Computed values

[HSE12s] TiPtCu₂ (space group P2₁/m, no. 11): density of states within about 0.4 eV of the Fermi energy = 0.433 states/eV per atom
[r2SCAN] LaPd₂Ga (space group R-3m, no. 166), In_{Ga}, 1/8 substitution: density of states within about 0.4 eV of the Fermi energy = 0.526 states/eV per atom
[HSE06] MoRh₇ (space group Fm-3m, no. 225), neutral Vac_{Rh} (next to 2 Mo and 10 Rh), 32-atom simulation cell: density of states within about 0.4 eV of the Fermi energy = 0.782 states/eV per atom
[r2SCAN+rVV10] TaNbRu4Co2 (space group Pmm2), neutral Ru vacancy (site 3 of 4), 32-atom cell: density of states within about 0.4 eV of the Fermi energy = 1.032 states/eV per atom
[r2SCAN] Hf₆Zn₅CoN₂ (space group R-3m, no. 166), distant pair: density of states within about 0.4 eV of the Fermi energy = 0.502 states/eV per atom, defect–defect interaction energy (negative if attractive) = -0.158 eV
[PBEsol] Ag₂SnSb (space group P2₁/m, no. 11), neutral Vac_{Ag} (site 2 of 2), 32-atom simulation cell: density of states within about 0.4 eV of the Fermi energy = 0.378 states/eV per atom
[r2SCAN+SOC] YTa₂N₄ (space group Cmcm, no. 63), neutral Vac_{Y}, 42-atom simulation cell: density of states within about 0.4 eV of the Fermi energy = 0.082 states/eV per atom
[r2SCAN] CaZn₂Al₂ (space group Cmme, no. 67), Tl_{Al} (5-fold site), 1/12 substitution: density of states within about 0.4 eV of the Fermi energy = 0.321 states/eV per atom
[PBEsol] MnGaGe (space group P4/nmm): density of states within about 0.4 eV of the Fermi energy = 0.590 states/eV per atom, spin polarisation in the vicinity of the Fermi level = -39.09 %, largest single-site spin moment (m_max) = 1.787 μ_B [experimental value: ordered moment 1.66 μB (Cu2Sb type, for Mn, M(I) site)]
[r2SCAN+D3(BJ)] Ti4Ir7Ge6 (space group Im-3m) (remark: doubtful: the average over energy may be far from the value at the Fermi level itself, and can even change the other way): density of states within about 0.4 eV of the Fermi energy = 0.697 states/eV per atom
[r2SCAN+D3(BJ)] MgAuIn (space group F-43m, no. 216), Cd_{In}, 1/16 substitution (remark: doubtful): density of states within about 0.4 eV of the Fermi energy = 0.409 states/eV per atom
[PBEsol] ordered Sn₀.₅Si₂.₅Ge₂C (space group P3m1, no. 156), neutral Vac_{C} (4-fold site), 36-atom simulation cell: density of states within about 0.4 eV of the Fermi energy = 0.256 states/eV per atom
[r2SCAN] Mg₂Rh₃Ge₂ (space group R-3m, no. 166), neutral Ge_{Rh} (14-fold site), 28-atom simulation cell: density of states within about 0.4 eV of the Fermi energy = 0.307 states/eV per atom
[AM05] Cu3Au-type VPt₃, Mg_{Pt}, with 4.17% magnesium: density of states within about 0.4 eV of the Fermi energy = 0.973 states/eV per atom, spin polarisation in the vicinity of the Fermi level = 71.63 %, largest single-site spin moment (m_max) = 1.469 μ_B
[BEEF-vdW] Ru₅Rh (space group C2/m, no. 12), neutral Vac_{Rh}, 36-atom simulation cell: density of states within about 0.4 eV of the Fermi energy = 0.965 states/eV per atom
[BEEF-vdW] Y₈P₃Se₄S (space group R-3m, no. 166): density of states within about 0.4 eV of the Fermi energy = 0.356 states/eV per atom
[rVV10] HfSn₂Se₆ (space group R-3, no. 148), Te_{Se}, 1/24 substitution: density of states within about 0.4 eV of the Fermi energy = 0.385 states/eV per atom
[MS-B86bl] Ta₂Co (space group I4/mcm, no. 140): density of states within about 0.4 eV of the Fermi energy = 0.902 states/eV per atom
[PBEsol] Fe₅Al₈ (space group I-43m, no. 217), Cr_{Fe} (13-fold site), 1/10 substitution: density of states within about 0.4 eV of the Fermi energy = 0.558 states/eV per atom, spin polarisation in the vicinity of the Fermi level = -24.75 %, largest single-site spin moment (m_max) = 1.788 μ_B
[r2SCAN] MnPd₂Ga (space group I4/mmm, no. 139), neutral Pd_{Mn}, 32-atom simulation cell: density of states within about 0.4 eV of the Fermi energy = 0.386 states/eV per atom, spin polarisation in the vicinity of the Fermi level = -19.35 %, total spin moment per cell = 31.04 μ_B, largest single-site spin moment (m_max) = 4.157 μ_B
[HSE06] ordered Ta₀.₅Nb₀.₅CoCu (space group Cm, no. 8): density of states within about 0.4 eV of the Fermi energy = 0.842 states/eV per atom
[r2SCAN] FeZnSn₂O₆ (space group R3, no. 146) (remark: doubtful: the run may have ended in a false, metastable or unconverged electronic or spin state): density of states within about 0.4 eV of the Fermi energy = 0.288 states/eV per atom, spin polarisation in the vicinity of the Fermi level = -94.42 %, largest single-site spin moment (m_max) = 3.631 μ_B
[PBEsol] La₃Pd₂Ge₄ (space group C2/m, no. 12): density of states within about 0.4 eV of the Fermi energy = 0.575 states/eV per atom
[OFR2] Heusler Co₂FeGe (space group Fm-3m, no. 225): density of states within about 0.4 eV of the Fermi energy = 0.868 states/eV per atom, spin polarisation in the vicinity of the Fermi level = -59.30 %, largest single-site spin moment (m_max) = 2.937 μ_B
[PBEsol] ordered Hf₀.₅Ti₀.₅N (space group P6₃/mmc, no. 194), neutral Ti_{Hf}, 32-atom simulation cell: density of states within about 0.4 eV of the Fermi energy = 0.203 states/eV per atom
[PBEsol] Pt₄Sn (space group C2/c, no. 15), neutral Pt_{Sn}, 30-atom simulation cell: density of states within about 0.4 eV of the Fermi energy = 0.761 states/eV per atom
[r2SCAN+SOC] CuAl2Se4 (space group P-42m), neutral Se vacancy, 28-atom cell: density of states within about 0.4 eV of the Fermi energy = 0.474 states/eV per atom
[HSE06] Sc₂Cu₂In (space group P4/mbm, no. 127), Ni_{Cu}, 1/12 substitution: density of states within about 0.4 eV of the Fermi energy = 0.536 states/eV per atom
[HSE06] BaCo₂P₄ (space group I4/mmm, no. 139): density of states within about 0.4 eV of the Fermi energy = 0.366 states/eV per atom
[PBEsol] Ti₂Fe₂Co₇Au (space group Cm, no. 8), close dopant pair (remark: doubtful): density of states within about 0.4 eV of the Fermi energy = 1.144 states/eV per atom, spin polarisation in the vicinity of the Fermi level = -54.79 %, total spin moment per cell = 26.05 μ_B, largest single-site spin moment (m_max) = 2.826 μ_B, defect–defect interaction energy (negative if attractive) = -0.053 eV
[PBEsol] Ba3Sr2Al5Sn (space group P-6m2) (remark: doubtful): density of states within about 0.4 eV of the Fermi energy = 0.492 states/eV per atom
[PBEsol] La₂PtSe (space group R-3m, no. 166), S_{Se}, 1/7 substitution: density of states within about 0.4 eV of the Fermi energy = 0.715 states/eV per atom